monoclinic Au2InGa4 [C2/m, monoclinic] / r2SCAN / electronic DOS in a window of about ±0.2 eV centered on the Fermi energy 0.302 states/eV per atom
tetragonal Hf3Ge2 [P4/mbm, tetragonal], [001], [110] shear strain component = +2.25% / HSE06 / electronic DOS in a window of about ±0.2 eV centered on the Fermi energy 0.483 states/eV per atom / E_strained − E_unstrained 3.362 meV atom⁻¹ / tangential stress 2.536 GPa
orthorhombic VMnIrRh [Pmmm, orthorhombic], +4.5% biaxial strain parallel to (001), zero out-of-plane strain / PBEsol (remark: doubtful) / electronic DOS in a window of about ±0.2 eV centered on the Fermi energy 0.998 states/eV per atom / ⟨vF⟩ 3.601 10⁵ m/s / spin polarisation of the electronic states near the Fermi level -33.15 % / largest single-site spin moment (m_max) 2.562 μ_B / MCA energy (positive for easy-axis anisotropy) -0.357 meV atom⁻¹ / uniaxial magnetocrystalline anisotropy constant Ku (positive for easy axis) -4.057 MJ/m³
tetragonal La3CuN3 [P4/mmm, tetragonal] / PBEsol / electronic DOS in a window of about ±0.2 eV centered on the Fermi energy 0.218 states/eV per atom / GH 64.19 GPa / modulus of elasticity (Hill average) 164.4 GPa / stiffness matrix element C11 204.0 GPa / stiffness matrix element C12 88.82 GPa / stiffness matrix element C13 63.02 GPa
Hf2S [P63/mmc], +2.25% shear strain between [0001] and [11-20] / r2SCAN (remark: doubtful) / electronic DOS in a window of about ±0.2 eV centered on the Fermi energy 0.425 states/eV per atom
La5P4S [Immm] / PBEsol+U / electronic DOS in a window of about ±0.2 eV centered on the Fermi energy 0.231 states/eV per atom
RuPt3 [Pm-3m] / LDA (VWN) / electronic DOS in a window of about ±0.2 eV centered on the Fermi energy 1.527 states/eV per atom / ⟨vF⟩ 3.333 10⁵ m/s
trigonal HfTaSnTe6 [P3m1, trigonal], +3% uniaxial strain parallel to [11-20] / MVS / electronic DOS in a window of about ±0.2 eV centered on the Fermi energy 0.311 states/eV per atom
rhombohedral In4Cd3 [R-3m, rhombohedral] / optB88-vdW / electronic DOS in a window of about ±0.2 eV centered on the Fermi energy 0.459 states/eV per atom
orthorhombic Zn3N2 [Fmmm, orthorhombic] / PBEsol (remark: doubtful: it relaxed to a cell whose proportions differ from the given one's by over 8%) / electronic DOS in a window of about ±0.2 eV centered on the Fermi energy 0.099 states/eV per atom / GH 26.58 GPa / modulus of elasticity (Hill average) 74.84 GPa / stiffness matrix element C11 231.8 GPa / stiffness matrix element C12 56.97 GPa / stiffness matrix element C13 85.25 GPa
orthorhombic GeSn6C [Amm2, orthorhombic] / SCAN / electronic DOS in a window of about ±0.2 eV centered on the Fermi energy 0.275 states/eV per atom
orthorhombic Hf3PdO [Cmcm, orthorhombic] / HISS / electronic DOS in a window of about ±0.2 eV centered on the Fermi energy 0.400 states/eV per atom
hexagonal LaGa2 [P6/mmm, hexagonal] / HSE06 / electronic DOS in a window of about ±0.2 eV centered on the Fermi energy 0.397 states/eV per atom / ⟨vF⟩ 6.262 10⁵ m/s
monoclinic AgCuSe6 [C2/m, monoclinic], -1% (100) biaxial strain / rev-vdW-DF2 / electronic DOS in a window of about ±0.2 eV centered on the Fermi energy 0.364 states/eV per atom / E_strained − E_unstrained 0.748 meV atom⁻¹ / mean in-plane stress σ∥ (positive = tensile) -0.465 GPa
YRu3Si2 [P6/mmm], +2% biaxial strain in the (10-10) plane / optB88-vdW / electronic DOS in a window of about ±0.2 eV centered on the Fermi energy 0.982 states/eV per atom
Hf5Tl2N3 [R-3m] / PBEsol / electronic DOS in a window of about ±0.2 eV centered on the Fermi energy 0.386 states/eV per atom
HfTaS2Se2, sheet, +1.2% biaxial strain in its plane / PBEsol / electronic DOS in a window of about ±0.2 eV centered on the Fermi energy 0.339 states/eV per atom / E_strained − E_unstrained 3.028 meV atom⁻¹ / average in-plane stress σ2D (+ tensile, − compressive) 1.188 N/m
tetragonal CrTeO6 [P4/mmm, tetragonal] / PBEsol / electronic DOS in a window of about ±0.2 eV centered on the Fermi energy 0.291 states/eV per atom
tetragonal Co6PtPd [P4/mmm, tetragonal] / PBEsol+SOC / electronic DOS in a window of about ±0.2 eV centered on the Fermi energy 1.155 states/eV per atom / largest single-site spin moment (m_max) 1.766 μ_B / largest absolute orbital contribution to an atom's magnetic moment 0.081 μ_B
rhombohedral Hf3W2C2N3 [R3m, rhombohedral] / PBEsol / electronic DOS in a window of about ±0.2 eV centered on the Fermi energy 0.414 states/eV per atom
B2 NbRu / rSCAN / electronic DOS in a window of about ±0.2 eV centered on the Fermi energy 1.588 states/eV per atom / ⟨vF⟩ 3.304 10⁵ m/s
cubic LaYMn2Al6 [Fm-3m, cubic] / r2SCAN / electronic DOS in a window of about ±0.2 eV centered on the Fermi energy 0.319 states/eV per atom / GH 54.73 GPa / modulus of elasticity (Hill average) 137.3 GPa / stiffness matrix element C11 250.7 GPa / stiffness matrix element C12 14.39 GPa / stiffness matrix element C44 30.79 GPa
Au2CuSn [Fm-3m], at 2 GPa / WC / electronic DOS in a window of about ±0.2 eV centered on the Fermi energy 0.268 states/eV per atom / ⟨vF⟩ 9.105 10⁵ m/s
monoclinic IrPt2PdSi4 [Pm, monoclinic], +2% (010) biaxial strain / r2SCAN+rVV10 / electronic DOS in a window of about ±0.2 eV centered on the Fermi energy 0.213 states/eV per atom
tetragonal Sr2WO4 [I4/mmm, tetragonal], +3% (100) biaxial strain / SCAN / electronic DOS in a window of about ±0.2 eV centered on the Fermi energy 0.296 states/eV per atom
cubic Ba2OsCoO6 [Fm-3m, cubic] / PBEsol (remark: not the ground state) / electronic DOS in a window of about ±0.2 eV centered on the Fermi energy 0.838 states/eV per atom / spin polarisation of the electronic states near the Fermi level 20.68 % / GH 59.56 GPa / stiffness matrix element C11 199.2 GPa / stiffness matrix element C12 129.3 GPa / stiffness matrix element C44 85.12 GPa
cubic Fe2CoSn [F-43m, cubic] / MS1 / electronic DOS in a window of about ±0.2 eV centered on the Fermi energy 0.832 states/eV per atom / ⟨vF⟩ 2.837 10⁵ m/s / spin polarisation of the electronic states near the Fermi level -38.29 % / largest single-site spin moment (m_max) 2.752 μ_B
Pd4In3Sn2Sb [P3m1] / OFR2 / electronic DOS in a window of about ±0.2 eV centered on the Fermi energy 0.337 states/eV per atom
tetragonal WAu4 [I4/m, tetragonal] / PBEsol / electronic DOS in a window of about ±0.2 eV centered on the Fermi energy 0.969 states/eV per atom
Sc3Ni2Ag [P4/mmm], -2.4% biaxial strain in the (100) plane / r2SCAN / electronic DOS in a window of about ±0.2 eV centered on the Fermi energy 0.667 states/eV per atom / mean in-plane stress σ∥ (positive = tensile) -3.595 GPa
hexagonal Co3Cu [P-6m2, hexagonal] / mBEEF / electronic DOS in a window of about ±0.2 eV centered on the Fermi energy 0.796 states/eV per atom / ⟨vF⟩ 3.275 10⁵ m/s / spin polarisation of the electronic states near the Fermi level -65.46 % / largest single-site spin moment (m_max) 1.810 μ_B
RhCo3N [Pm-3m] / SCAN+rVV10 / electronic DOS in a window of about ±0.2 eV centered on the Fermi energy 0.864 states/eV per atom / spin polarisation of the electronic states near the Fermi level -80.61 % / largest single-site spin moment (m_max) 1.842 μ_B